PET-MAD-S 1.6 (machine-learned potential) gives a (110)-oriented surface of YScN<sub>2</sub> [P4/mmm] (11.8 Å thick film) a surface formation energy of 1.10 J/m2.
PET-MAD-S 1.6 (machine-learned potential) predicts that the (10-10) surface of K2TiF6 [P-3m1] (10.1 Å film) has a surface formation energy of 0.28 J/m2.
r2SCAN meta-GGA gives a (010)-oriented surface of Al<sub>2</sub>InGa<sub>3</sub>Sb<sub>6</sub> [Cm] (6.6 Å thick film) a surface formation energy of 0.61 J/m2.
GGA-PBE gives a (10-10)-oriented surface of GaNbC<sub>2</sub> [P6<sub>3</sub>mc] (14.9 Å thick film) a surface formation energy of 1.64 J/m2.
GGA-PBEsol predicts that a (010)-oriented surface of Ni<sub>2</sub>GaBi [Pmc2<sub>1</sub>] (6.0 Å thick film) has a surface formation energy of 0.68 J/m2.
PET-OMat-S (machine-learned potential) predicts that the (110) surface of MnCo3 [Pmmm] (8.1 Å film) has a surface formation energy of 2.19 J/m2.
DFT-LDA gives the (10-10) surface of Ti4Al2CN [P-3m1] (13.0 Å film) (remark: doubtful: it includes the strain energy of another functional's geometry) a surface formation energy of 3.00 J/m2.
r2SCAN meta-GGA predicts that the (11-20) surface of Al2PAs [R3m] (3.9 Å film) (remark: doubtful: it includes the strain energy of another functional's geometry) has a surface formation energy of 0.75 J/m2.
GGA-PBEsol predicts that a (010)-oriented surface of In<sub>4</sub>GaAs<sub>2</sub>Sb<sub>3</sub> [Cm] (8.9 Å thick film) has a surface formation energy of 0.43 J/m2.
PET-OMat-S (machine-learned potential) gives a (10-10)-oriented surface of Zr<sub>2</sub>TaC<sub>3</sub> [P-3m1] (8.4 Å thick film) a surface formation energy of 3.06 J/m2.
GGA-PBE predicts that a (010)-oriented surface of ordered Sn<sub>0.5</sub>Si<sub>0.5</sub>O<sub>2</sub> [Cmmm] (13.0 Å thick film) has a surface formation energy of 1.05 J/m2.
rSCAN gives a (11-20)-oriented surface of SrMg<sub>2</sub>N<sub>2</sub> [P-3m1] (3.6 Å thick film) (remark: doubtful: it includes the strain energy of another functional's geometry) a surface formation energy of 1.29 J/m2.